DFT results

bixbyite Y₂O₃, complex formed by substitutional Ge on the Y site and substitutional N on the O site (GeY–NO), charge +1, spin 1/2, on the Y site with 6 O at a mean 2.28 Å, about C1 symmetry, nucleus: Ge with 3 O at 1.82 to 1.83 Å and 1 N at 1.86 Å, part of the defect, 1.86 Å from the atom with the most spin
functional: r²SCAN on HSE06 geometries
⁷³Ge quadrupolar coupling constant: 35.5 MHz
integrated spin magnetization in the atom's Voronoi volume: -0.011 electrons